Simulation summary

Calculations on one H2 molecule in hydrogenated amorphous silicon carbonitride (SiCN:H) with 39% H (modelled as Si36N22C28H54) with rev-vdW-DF2 on r2SCAN+rVV10 geometries (remark: not checked against measurements; the glass is a bond-switching model; in some cells what the saddle joins is unconfirmed, or the top is approximate, as no saddle converged) yield a median permeation barrier over 5 cells (highest point on the lowest-barrier path through the glass, relative to the free gas) of 0.16 eV and a migration barrier from the lowest-energy site to the highest saddle point on the most favorable path through the glass, median across 5 simulation cells of 0.29 eV.